First-principles data

clean (111) surface of platinum, one impact of a neutral 6.8 eV Xe atom, incidence angle 30° from the surface normal, impact parameters 1.38 and 1.69 Å to two top-layer Pt atoms, slab at 0 K, depth measured from the topmost host atom, positive inward by r2SCAN molecular dynamics (remark: one trajectory, not a mean) => distance of the incident particle from the nearest target atom 118.7 fs into the simulation 2.24 Å, distance of the incident particle from the nearest target atom 154.7 fs into the simulation 2.68 Å, distance of the incident particle from the nearest target atom 190.7 fs into the simulation 2.79 Å, distance of the incident particle from the nearest target atom 226.7 fs into the simulation 3.08 Å, distance of the incident particle from the nearest target atom 298.7 fs into the simulation 3.91 Å, distance of the incident particle from the nearest target atom 334.7 fs into the simulation 4.45 Å
clean (100) surface of tungsten, one impact of a neutral 8 eV He atom, incidence: normal, impact parameters: 0.42 Å (first-layer W) and 1.76 Å (W, 1.5 Å deep), slab temperature: 0 K, depth origin: topmost host atom, positive downward by r2SCAN molecular dynamics (remark: one trajectory, not a mean) => distance of the incident particle from the nearest target atom 0.7 fs into the simulation 3.50 Å, distance of the incident particle from the nearest target atom 4 fs into the simulation 2.85 Å, distance of the incident particle from the nearest target atom 7.3 fs into the simulation 2.21 Å, distance of the incident particle from the nearest target atom 10.7 fs into the simulation 1.58 Å, distance of the incident particle from the nearest target atom 13.7 fs into the simulation 1.24 Å, distance of the incident particle from the nearest target atom 16.4 fs into the simulation 1.46 Å
fluorinated monoclinic HfO2(-111), with 18.3 F per nm², one impact of a neutral 5 eV F atom, incident along the normal, on a line that passes 1.14 Å from F 1.0 Å above the top and 1.30 Å from Hf 0.5 Å below the top, slab at 0 K, depths below the host's highest atom, negative above it by r2SCAN molecular dynamics (remark: one trajectory, not a mean) => distance of the incident particle from the nearest target atom 1.3 fs into the simulation 2.82 Å, distance of the incident particle from the nearest target atom 10.1 fs into the simulation 2.26 Å, distance of the incident particle from the nearest target atom 18.9 fs into the simulation 1.75 Å, distance of the incident particle from the nearest target atom 25.9 fs into the simulation 1.58 Å, distance of the incident particle from the nearest target atom 29.1 fs into the simulation 1.64 Å, distance of the incident particle from the nearest target atom 40.8 fs into the simulation 2.03 Å
Si(100)-(2×1):F with one F per dimer Si atom, one impact of a neutral 25 eV Ar atom, incident along the normal, on a line that passes 1.31 Å from Si 2.5 Å below the top and 0.63 Å from Si 3.9 Å below the top, slab at 0 K, depths below the host's highest atom, negative above it by r2SCAN molecular dynamics (remark: one trajectory, not a mean) => distance of the incident particle from the nearest target atom 524.6 fs into the simulation 2.55 Å
C(0001) (graphite), one impact of a neutral 42 eV Ar atom, incident along the normal, aimed at a point 0.1 Å from the highest C atom, on a line that passes 0.10 Å from C at the top and 1.36 Å from C at the top, slab at 0 K, depths below the host's highest atom, negative above it by r2SCAN molecular dynamics (remark: one trajectory, not a mean) => distance of the incident particle from the nearest target atom 59 fs into the simulation 1.87 Å, distance of the incident particle from the nearest target atom 74.6 fs into the simulation 2.39 Å, distance of the incident particle from the nearest target atom 84.2 fs into the simulation 3.06 Å, distance of the incident particle from the nearest target atom 94.1 fs into the simulation 3.65 Å
bare Cu(111), one impact of a neutral 50 eV Ar atom, incident along the normal, aimed at a point 0.1 Å from the middle of the widest gap between the top atoms, on a line that passes 1.36 Å from Cu at the top and 1.47 Å from Cu at the top, slab at 0 K, depths below the host's highest atom, negative above it by r2SCAN molecular dynamics (remark: one trajectory, not a mean) => distance of the incident particle from the nearest target atom 0.8 fs into the simulation 3.96 Å, distance of the incident particle from the nearest target atom 5 fs into the simulation 3.36 Å, distance of the incident particle from the nearest target atom 9.2 fs into the simulation 2.78 Å, distance of the incident particle from the nearest target atom 13.4 fs into the simulation 2.24 Å, distance of the incident particle from the nearest target atom 17.8 fs into the simulation 1.78 Å, distance of the incident particle from the nearest target atom 21.6 fs into the simulation 1.55 Å